First-principles data

Compound & System & Functional & Remark & Adsorption energy, defined as E(adsorbate/surface) − E(surface) − E(free adsorbate) [eV] \\
\hline
WF6 adsorbate on a fluorinated m-ZrO2(-111) slab, 18.0 F atoms/nm² & molecularly adsorbed at 0.75 per nm² & ωB97M-V//r²SCAN+rVV10 & not checked against measurements; the surface is metastable, as it has a lower form & -0.51 \\
H2S adsorbed on the clean α-Al2O3(1-102) surface & molecularly adsorbed at 0.82 per nm² & ωB97M-V//r²SCAN+rVV10 & not checked against measurements; at best metastable, as a reacted form is lower in r2SCAN+rVV10 & -0.81 \\
Ru(EtCp)2 adsorbed on bare AlN(10-10) & coverage 0.59 per nm², intact & r²SCAN+rVV10 & not checked against measurements; partly dissociated, with a bond stretched by over 18% & -1.57 \\
pyridine adsorbed on Si(111), with one H on each top Si atom & molecularly adsorbed at 0.87 per nm² & r²SCAN+rVV10 & not checked against measurements & -0.30 \\